NH<sub>3</sub>-promoted aqueous-phase hydrolysis of the Si-O linkage in the Si(OSiH<sub>3</sub>)<sub>3</sub>-OH cluster representing SiO<sub>2</sub>, 3 extra explicit H2O, [etchant] = 1 M, associative pathway by ωB97M-V/C-PCM//B3LYP-D4 (remark: this method missed its lab check; a structure keeps a stray imaginary mode) -> Gibbs energy of the third intermediate relative to the separated reactants (adduct, 25 °C) 59.4 kJ/mol
wet-etch reaction in which aqueous OH⁻ breaks the Ge-Ge bond of germanium modeled as a Ge(OH)F<sub>2</sub>-GeH<sub>3</sub> cluster, 3 extra explicit H2O, [etchant] = 1 M, associative pathway by ωB97M-V/C-PCM//B3LYP-D4 (remark: this method missed its lab check) -> Gibbs energy of the product complex relative to the separated reactants (25 °C) -75.7 kJ/mol
antipolar orthorhombic (Pbca) ZrO2 with La on 6.25% of the cation sites and Nb on 6.25% of the cation sites, clamped to the polar phase's (001) plane at -2% biaxial strain, in its own lowest orientation, one quasi-random Zr28La2Nb2O64 cell by r2SCAN+rVV10 -> mean Bader charge of La 2.15 e, mean Bader charge of Zr 2.69 e, mean Bader charge of Nb 2.88 e, mean Bader charge of O -1.33 e
In-Ga-O in the amorphous phase (In:Ga at. ratio 1:2), In atom (bonded to 6 O; 3.23 Å from the defect) at interstitial H (charge -1; as a hydroxyl; nearest metals Ga at 2.4 Å, Ga at 2.5 Å, Ga at 2.7 Å, Ga at 2.8 Å and In at 3.2 Å) by DFT (r2SCAN) (remark: such values missed their lab check, which had only other elements; a learned potential made the glass; it may ionize in a larger cell; metals trap two of the electrons, and in HSE06 such forms are almost never as stable as charge +1) -> quadrupole coupling C_Q of ¹¹⁵In 145 MHz, field-gradient asymmetry η 0.72
Si<sub>0.5</sub>Ge<sub>0.5</sub>(100)-2×1 passivated with one chlorine atom per dimer atom, recoil ejection of SiCl from the surface, kick 25° from the outward normal at a random open azimuth to the group SiCl as a whole, which has 3 Si-Ge bonds to the surface and whose Si lies 2.03 Å below the highest atom, 1.22 nm² cell at 0 K, one trajectory after a recoil of 7.851 eV by r2SCAN molecular dynamics -> gain in potential energy (at 12.3 fs) 1.12 eV, gain in potential energy (at 26.2 fs) 3.19 eV, gain in potential energy (at 43.06 fs) 4.69 eV, gain in potential energy (at 63.68 fs) 4.88 eV, gain in potential energy (at 86.32 fs) 5.32 eV, gain in potential energy (at 109.57 fs) 5.42 eV
alpha-aluminum oxide (R-3c), Y–Ga defect pair (Y<sub>Al</sub>–Ga<sub>Al</sub>), charge +1, spin 1/2, about C1 symmetry, nucleus: Al with 6 O at 1.83 to 1.95 Å, 1.93 Å from the atom with the most spin by hybrid DFT (HSE06) (remark: the isotropic part lacks core polarization) -> isotropic ²⁷Al hyperfine coupling a -16.3 MHz, axial ²⁷Al hyperfine coupling b (A∥ = a + 2b) 1.23 MHz
monoclinic zirconium dioxide (P2<sub>1</sub>/c), vacancy–Al defect pair (Va<sub>O</sub>–Al<sub>Zr</sub>), charge 0, spin 1/2, on the O site with 3 Zr at a mean 2.09 Å, about C1 symmetry, nucleus: Zr with 6 O at 2.04 to 2.26 Å, with the most spin by hybrid DFT (HSE06) (remark: not checked against measurements) -> quadrupole coupling eQVzz/h of ⁹¹Zr -49.9 MHz, field-gradient asymmetry η 0.58
H_i in a-InGaZnO<sub>4</sub> (quench rate 3 K/ps) by DD-PBE0 (remark: a learned potential made the glass; the activation energy is too high, to judge by measurements) -> standard deviation over samples of the long-range migration barrier from the deepest site (charge +1) 0.09 eV
amorphous In-Ga oxide (In:Ga = 2:1), O atom (neighbours Ga at 1.79 Å (which has 4 O), In at 2.04 Å (5 O), In at 2.27 Å (4 O); 3.27 Å from the defect) at an O vacancy (charge 0; the missing O was bonded to 2 In and 1 Ga; nearest metals In at 1.7 Å, In at 1.9 Å, Ga at 2.0 Å, In at 3.6 Å and In at 3.8 Å), 1 eV broadening, energy scale calibrated to ZnO's measured peak by r2SCAN with a full core hole (remark: not checked against measurements; a learned potential made the glass) -> peak cross-section of the O K-edge absorption (1st of 4 peaks) 0.84 Mb, peak cross-section of the O K-edge absorption (2nd of 4 peaks) 0.88 Mb, peak cross-section of the O K-edge absorption (3rd of 4 peaks) 0.73 Mb, peak cross-section of the O K-edge absorption (4th of 4 peaks) 0.39 Mb
3C-SiC (F-43m) with Pb on 3.12% of the Si sites (1.5×10²¹ cm⁻³), periodic array of neutral dopants, at the undoped r2SCAN lattice, no spin-orbit coupling by DFT (r2SCAN) (remark: not checked against measurements) -> number of free carriers per dopant in the host's bands 0.00
Cl occupying the oxygen site in amorphous 2:1:1 In-Ga-Zn oxide, O site, first coordination shell in the undefected structure: 2 Ga (1.83, 1.84 Å) + 1 Zn (2.03 Å) by HSE06 (relaxed in HSE06) (remark: a learned potential made the glass; not checked against measurements; one site in one model) -> Fermi level, counted upwards from the conduction band minimum, at which the ion takes two electrons and parts into a neutral O vacancy and a distant ion (charge +1) 0.10 eV
Ga-Zn-O in the amorphous phase (Ga:Zn at. ratio 1:1), O atom (bonded to 2 Ga and 1 Zn; 3.38 Å from the defect) at an O vacancy holding one H (charge -1; as H on metal; the missing O was bonded to 1 Ga and 2 Zn; nearest metals Zn at 1.5 Å, Zn at 2.1 Å, Ga at 2.7 Å, Ga at 2.9 Å and Ga at 3.4 Å) by DFT (r2SCAN) (remark: not checked against measurements; a learned potential made the glass; metals trap two of the electrons; without the cell's charged background, about 0.2 eV higher per unit of positive charge; with the core hole its sign may differ) -> initial-state O 1s binding-energy shift (relative to its element's mean in the defect-free film) 0.07 eV, initial-state O 1s binding-energy shift (relative to the same atom without the defect) 0.00 eV
amorphous In-Ga-Zn oxide (In:Ga:Zn = 1:3:2), Zn atom (bonded to 5 O; to 4 O without the defect; 2.50 Å from the defect) at an O vacancy holding two H (charge +2; as one H on metal and a hydroxyl; the missing O was bonded to 1 Ga and 3 Zn; nearest metals Zn at 1.8 Å, Zn at 1.9 Å, Ga at 2.2 Å, Zn at 2.9 Å and Ga at 3.3 Å) by LAK on r2SCAN geometries (remark: such values missed their lab check; a learned potential made the glass) -> quadrupole coupling C_Q of ⁶⁷Zn -9.1 MHz
rutile germania (P4<sub>2</sub>/mnm), vacant Ge site (Va<sub>Ge</sub>), net magnetization 2 μB (q = -2), 1 μB (q = -3) by HISS + one-dimensional multiphonon theory with HSE06 coupling (remark: from an extrapolated curve; other routes probably dominate; such values missed their lab check badly, and real capture can be far faster) -> direct multiphonon capture cross-section at 300 K (hole capture at charge -3) 1e-15 cm²
P21/c Hf<sub>0.25</sub>Zr<sub>0.75</sub>O<sub>2</sub> with 6.25% of the cations replaced by Mg, charge-balanced by O vacancies at 3.12% site concentration, zero external stress, random alloy modelled by one Zr<sub>23</sub>Hf<sub>7</sub>Mg<sub>2</sub>O<sub>62</sub> SQS by DFT (LDA) (remark: not checked against measurements) -> energy relative to the polar Pca21 phase -41.4 meV per formula unit
a-HfO<sub>2</sub>/1L-MoS<sub>2</sub> heterostructure, Mo atom (bonded to 5 S at 2.35 to 2.40 Å; 2.4 Å from the defect's centre; 3.0 Å into the monolayer MoS2 from the other interface) at an S vacancy (charge -1; spin moment 1 μB; 1.5 Å into the monolayer MoS2 from the interface) in a stack by PBEsol ΔSCF on HSE06+D3(BJ) geometries (remark: atoms' shifts narrowly missed their lab check; one small model of the interface) -> initial-state part of the Mo 3d shift (relative to the same atom without the defect) -0.74 eV, final-state (screening) part of the Mo 3d shift (relative to the same atom without the defect) -0.08 eV